DFT results

r2SCAN ΔSCF on r2SCAN+rVV10 geometries run on hydroxylated wurtzite ZnO(0001), with 5.6 bridging OH per nm², N atom (in C8H21N2Sn; bonded to 2 C and Sn, and to Zn of the surface; one of 2 alike) of the adsorbed product of the step O-H* + Sn(tBu)(NMe2)3 → O-Sn(tBu)(NMe2)2* + HNMe2, coverage 0.92 per nm² (remark: its lab check passed, but had no case like this; the slab has an unscreened polarization field; the slab's own field lowers the top's lines by roughly 0.2 eV against the substrate's; the product may have lower forms) finished: core-level N 1s binding energy (from the vacuum level of the adsorbate-free surface, calibrated to one measured line) = 401.48 eV
HSE06 ΔSCF on r2SCAN+rVV10 geometries run on bare Ge(100) in the p(2×2) buckled-dimer reconstruction, N atom (in C6H18N3Zr; bonded to 2 C and Zr, and to Ge of the surface) of the adsorbed product of the step Zr(NMe2)4 → Zr(NMe2)3* + NMe2*, surface coverage 0.78 nm⁻² (remark: its lab check passed, but had no case like this; the product may have lower forms) finished: core-level N 1s binding energy (from the vacuum level of the adsorbate-free surface, calibrated to one measured line) = 404.00 eV
r2SCAN ΔSCF on r2SCAN+rVV10 geometries run on clean TiN(100) slab, surface N atom (bonded to 5 Ti, and to In of the adsorbate; 0.1 Å below the adsorbate-free surface's top heavy atom) beside the adsorbed product of the step InMe3 → InMe2* + Me*, surface coverage 0.86 nm⁻² (remark: its lab check passed, but had no case like this; the product may have lower forms) finished: core-level N 1s binding energy (from the Fermi level, calibrated to one measured line) = 396.88 eV, core-level N 1s binding-energy shift (relative to the substrate's own line) = -0.34 eV, initial-state part of the N 1s shift (relative to the substrate's own line) = -0.22 eV, final-state (screening) part of the N 1s shift (relative to the substrate's own line) = -0.12 eV
RPBE ΔSCF on r2SCAN+rVV10 geometries run on bare Ir(111), N atom (in C8H20N2Si; bonded to H, C and Si) of reacted SiH2(NHtBu)2 (split into C8H20N2Si (on Ir) and 2 × H (on Ir)), coverage 0.63 per nm² (remark: its lab check passed, but had no case like this; other products may be lower) finished: core-level N 1s binding energy (from the Fermi level, calibrated to one measured line) = 397.73 eV
HSE06 ΔSCF on r2SCAN+rVV10 geometries run on hydroxylated α-Al2O3(0001), with 15.3 bridging OH per nm², N atom (in C10H24N3W; bonded to 2 C and W) of the adsorbed product of the step O-H* + W(NtBu)2(NMe2)2 → O-W(NtBu)2(NMe2)* + HNMe2, coverage 0.73 per nm² (remark: its lab check passed, but had no case like this; the product may have lower forms) finished: core-level N 1s binding energy (from the vacuum level of the adsorbate-free surface, calibrated to one measured line) = 401.66 eV
HSE06 ΔSCF on r2SCAN+rVV10 geometries run on bare InAs(110), N atom (in C6H18HfN3; bonded to 2 C and Hf; one of 3 alike) of the adsorbed product of the step Hf(NMe2)4 → Hf(NMe2)3* + NMe2*, coverage 0.64 per nm² (remark: its lab check passed, but had no case like this; the product may have lower forms) finished: core-level N 1s binding energy (from the vacuum level of the adsorbate-free surface, calibrated to one measured line) = 402.80 eV
HSE06 ΔSCF on r2SCAN+rVV10 geometries run on hydroxylated MgO(111), with 13.1 bridging OH per nm², N atom (bonded to 2 C and Hf; accepting an H bond from O; one of 3 alike) of intact adsorbed Hf(NMe2)4, coverage 1.09 per nm² (remark: its lab check passed, but had no case like this) finished: core-level N 1s binding energy (from the vacuum level of the adsorbate-free surface, calibrated to one measured line) = 401.14 eV
HSE06 ΔSCF run on amorphous InGaZnO4 with an amorphous Al2O3 overlayer, added N atom (bonded to 3 Al at 1.80 to 1.82 Å; 1.8 Å into the amorphous Al2O3 from the interface) at an O vacancy with added N (charge -1; 1.8 Å into the amorphous Al2O3 from the interface) in a stack (remark: atoms' shifts narrowly missed their lab check; one small model of the interface) finished: core-level N 1s binding energy (on a scale that puts the mean O 1s line of the amorphous Al2O3 at 531 eV, calibrated to one measured line of each element) = 395.53 eV
HSE06 ΔSCF on r2SCAN+rVV10 geometries run on bare GaN(10-10), N atom (bonded to 2 C and Si, and to Ga of the surface) of intact adsorbed SiH3(NiPr2), coverage 1.01 per nm² (remark: its lab check passed, but had no case like this; at best metastable, as a reacted form is lower) finished: core-level N 1s binding energy (from the vacuum level of the adsorbate-free surface, calibrated to one measured line) = 404.62 eV, core-level N 1s binding-energy shift (relative to the substrate's own line) = 2.84 eV
r2SCAN ΔSCF on r2SCAN+rVV10 geometries run on adsorbate-free Ta(110), N atom (in C2H6N; bonded to 2 C, and to 2 Ta of the surface) of the adsorbed product of the step Ti(NMe2)4 → Ti(NMe2)3* + NMe2*, surface coverage 0.81 nm⁻² (remark: its lab check passed, but had no case like this; the product may have lower forms) finished: core-level N 1s binding energy (from the Fermi level, calibrated to one measured line) = 398.58 eV
HSE06 ΔSCF run on model 2 of the amorphous SiO2/amorphous InGaZnO4 heterostructure, added N atom (bonded to 1 H at 1.01 Å and 2 Si at 1.69 to 1.70 Å; 5.9 Å into the amorphous SiO2 from the other interface) at an O vacancy with added NH (charge 0; 6.3 Å into the amorphous SiO2 from the interface) in a stack (remark: atoms' shifts narrowly missed their lab check; one small model of the interface) finished: core-level N 1s binding energy (from the valence band maximum of amorphous InGaZnO4, calibrated to one measured line) = 395.68 eV
r2SCAN ΔSCF on r2SCAN+rVV10 geometries run on buckled-dimer Si0.5Ge0.5(100)p(2×2) surface without adsorbates, N atom (bonded to 2 C and Si, and to Si of the surface) of intact adsorbed SiMe3(NMe2), surface coverage 0.82 nm⁻² (remark: its lab check passed, but had no case like this; one random arrangement of the alloy) finished: core-level N 1s binding energy (from the vacuum level of the adsorbate-free surface, calibrated to one measured line) = 405.31 eV
r2SCAN ΔSCF run on amorphous Al2O3 between TaN(001) electrodes with 4.8 more O per nm², N atom (bonded to 4 Ta at 2.06 to 2.38 Å and 1 La at 2.48 Å; bonded to the added La; in the electrode's outer plane) at La on Ta's site (0.8 Å outside the electrode's outer plane) in a stack (remark: atoms' shifts narrowly missed their lab check; one small model of the interface; the stack has a lower, rebuilt form; includes a wider rearrangement of the stack; atoms move off their sites) finished: core-level N 1s binding energy (from the Fermi level, calibrated to one measured line) = 396.97 eV, core-level N 1s binding-energy shift (relative to the mean line inside the electrode without the defect) = -1.18 eV
LAK ΔSCF on r2SCAN geometries run on O-enriched TiN(001)/monoclinic HfO2(010)/TiN(001) heterostructure (O excess of 7.5 nm⁻²), added N atom (bonded to 2 Ti at 1.78 to 1.96 Å and 1 Hf at 2.05 Å; 1.5 Å into the monoclinic HfO2(010) from the electrode's outer plane) at N on O's site (1.5 Å into the monoclinic HfO2(010) from the electrode's outer plane) in a stack (remark: atoms' shifts narrowly missed their lab check; one small model of the interface; includes a wider rearrangement of the stack) finished: core-level N 1s binding energy (from the Fermi level, calibrated to one measured line) = 395.31 eV, core-level N 1s binding-energy shift (relative to the mean line inside the electrode without the defect) = -1.69 eV
PBEsol ΔSCF on r2SCAN+rVV10 geometries run on hydroxyl-covered monoclinic HfO2(001) with a bridging OH density of 7.6 × 10¹⁴ cm⁻², N atom (in C2H6HfN; bonded to 2 C and Hf) of the adsorbed product of the step O-H* + (O)2Hf(NMe2)2* → (O)3Hf(NMe2)* + HNMe2 (earlier: Hf(NMe2)4 binds at O-H and loses NMe2 as HNMe2, then the grafted group loses NMe2 as HNMe2 to another O-H), surface coverage 0.95 nm⁻² (remark: its lab check passed, but had no case like this; the product may have lower forms) finished: core-level N 1s binding energy (from the vacuum level of the adsorbate-free surface, calibrated to one measured line) = 402.48 eV
RPBE ΔSCF on r2SCAN+rVV10 geometries run on adsorbate-free Pt(111), N atom (in C2H6N; bonded to 2 C, and to 2 Pt of the surface) of the adsorbed product of the step Ti(NMe2)4 → Ti(NMe2)3* + NMe2*, surface coverage 0.94 nm⁻² (remark: its lab check passed, but had no case like this; the program warned about the relaxation's electronic state; the product may have lower forms) finished: core-level N 1s binding energy (from the Fermi level, calibrated to one measured line) = 398.54 eV
HSE06 ΔSCF on r2SCAN+rVV10 geometries run on hydroxylated bixbyite In2O3(111), with 3.4 bridging OH per nm², N atom (in C8H25HfN4; bonded to H, 2 C and Hf; donating an H bond to O) of reacted Hf(NMe2)4 (turned into C8H25HfN4 (with H from the slab, on In and O)), coverage 0.56 per nm² (remark: its lab check passed, but had no case like this; other products may be lower) finished: core-level N 1s binding energy (from the vacuum level of the adsorbate-free surface, calibrated to one measured line) = 403.56 eV
HSE06 ΔSCF run on SiO2 layer on the 4H-SiC(11-20) surface, added N atom (bonded to 3 Si at 1.78 to 1.79 Å; 2.5 Å into the 4H-SiC from the interface) at N on C's site with added H (charge 0; 2.1 Å into the 4H-SiC from the interface) in a stack (remark: atoms' shifts narrowly missed their lab check; one small model of the interface) finished: core-level N 1s binding energy (from the valence band maximum of 4H-SiC, calibrated to one measured line) = 395.96 eV
PBEsol ΔSCF on r2SCAN+rVV10 geometries run on bare GaAs(110), N atom (bonded to 2 C and Zr, and to Ga of the surface) of intact adsorbed ZrCp(NMe2)3, coverage 0.74 per nm² (remark: its lab check passed, but had no case like this) finished: core-level N 1s binding energy (from the vacuum level of the adsorbate-free surface, calibrated to one measured line) = 403.39 eV
LAK ΔSCF on r2SCAN geometries run on orthorhombic Hf0.5Zr0.5O2 between TiN(111) electrodes with 5.6 more O per nm², N atom (bonded to 6 Ti at 2.05 to 2.11 Å; 3.0 Å from the defect's centre; 1.1 Å into the electrode from the electrode's outer plane that the polarization points towards) at F on N's site (1.0 Å into the electrode from the electrode's outer plane that the polarization points towards) in a stack (remark: atoms' shifts narrowly missed their lab check; one small model of the interface; the oxide has a head-to-head domain wall) finished: core-level N 1s binding energy (from the Fermi level, calibrated to one measured line) = 397.78 eV, core-level N 1s binding-energy shift (relative to the mean line inside the electrode without the defect) = 0.89 eV
HSE06 ΔSCF on r2SCAN+rVV10 geometries run on OH-terminated amorphous InGaZnO4 (6.9 OH nm⁻²), N atom (bonded to 2 C and Hf; N-C 1.45 Å, N-Hf 2.08 Å) of intact adsorbed Hf(NEtMe)4, surface coverage 0.43 nm⁻² (remark: its lab check passed, but had no case like this; one small patch, and a learned potential made the glass; the surface is metastable, as it has a lower form; at best metastable, as a reacted form is lower) finished: core-level N 1s binding energy (from the vacuum level of the adsorbate-free surface, calibrated to one measured line) = 402.27 eV
PBEsol ΔSCF on r2SCAN+rVV10 geometries run on hydroxyl-covered monoclinic ZrO2(001) with a bridging OH density of 7.5 × 10¹⁴ cm⁻², N atom (in C8H26HfN4; bonded to H, 2 C and Hf; donating an H bond to O) of reacted Hf(NMe2)4 (turned into C8H26HfN4 (with H2 from the slab, on O)), surface coverage 0.93 nm⁻² (remark: its lab check passed, but had no case like this; other products may be lower) finished: core-level N 1s binding energy (from the vacuum level of the adsorbate-free surface, calibrated to one measured line) = 404.56 eV
HSE06 ΔSCF on r2SCAN+rVV10 geometries run on bare Cu2O(111), N atom (bonded to 2 C and Hf, and to Cu of the surface; one of 2 alike) of intact adsorbed HfCp(NMe2)3, coverage 0.81 per nm² (remark: its lab check passed, but had no case like this; another termination may be more stable; the surface is metastable, as it has a lower form; partly dissociated, with a bond stretched by over 18%) finished: core-level N 1s binding energy (from the vacuum level of the adsorbate-free surface, calibrated to one measured line) = 403.26 eV
r2SCAN ΔSCF on r2SCAN+rVV10 geometries run on distorted cubic TaN(100) without adsorbates, surface N atom (bonded to 4 Ta, and to Sn of the adsorbate; 0.3 Å above the adsorbate-free surface's top heavy atom) beside intact adsorbed Sn(NMe2)4, surface coverage 0.65 nm⁻² (remark: its lab check passed, but had no case like this; the thin slab distorts; the surface is metastable, as it has a lower form; the slab is probably too thin, so it may be 0.4 eV off; at best metastable, as a reacted form is lower) finished: core-level N 1s binding energy (from the Fermi level, calibrated to one measured line) = 397.91 eV, core-level N 1s binding-energy shift (relative to the substrate's own line) = -0.52 eV, initial-state part of the N 1s shift (relative to the substrate's own line) = -0.53 eV, final-state (screening) part of the N 1s shift (relative to the substrate's own line) = 0.01 eV